Simulation summary

[r2SCAN with HSE06 band edges] monoclinic Ba2ZnSi2O7 (space group C2/c, #15), Zn-on-Ba antisite defect: unpaired electrons (charge +1) = 1, unpaired electrons (charge 0) = 0.00, unpaired electrons (charge -1) = 1, unpaired electrons (charge -2) = 0.00